Calculated properties

crystal  symmetry  functional  volume [Å³ per atom]
EuSn3  P4/mmm, tetragonal  PBEsol  25.6